Simulation summary

[Sb(C6H4O2)(OH)2]⁻ in aqueous solution, seesaw, singlet, ligand bound by 2 phenolic O; ligand, in any protonation state: catecholate; ωB97M-V/SMD//B3LYP-D4 with no outer waters; lowest Wiberg bond order from Sb to the ligand's phenolic O: 0.39; highest Wiberg bond order from Sb to the ligand's phenolic O: 0.56; lowest Wiberg bond order from Sb to hydroxide: 0.58; highest Wiberg bond order from Sb to hydroxide: 0.65